Calculated properties

Within r²SCAN, the metal with the most spin at an O vacancy (charge +1) in InGaZnO4 with an amorphous structure (remark: not checked against measurements; a learned potential made the glass; this method's Ga and In couplings were 30 to 70% too small in two measured radicals; the isotropic part lacks core polarization; such forms are almost never the stable ones; most sites may ionize in a larger cell; some sites ionize in HSE06) is found to have an isotropic ¹¹⁵In hyperfine coupling (mean over 24 sites where that is In) of 2917 MHz, a minimum isotropic ¹¹⁵In hyperfine coupling constant among 24 sites where that atom is In of 1057 MHz, a ¹¹⁵In contact hyperfine constant (max over sites where that atom is In, N = 24) of 4638 MHz, a scatter (1σ) of the isotropic ¹¹⁵In hyperfine coupling (over 24 sites where that is In) of 1030 MHz, an isotropic ¹¹⁵In hyperfine coupling (mean over the 16 sites where it's bonded to 4 O) of 3242 MHz and an isotropic ¹¹⁵In hyperfine coupling (mean over the 8 sites where it's bonded to 5 O) of 2266 MHz.